First-principles data

LaCu2InO4 (P-3m1), (11-20) surface, 5.4 Å film / HSE12s+SOC / electron affinity: 3.05 eV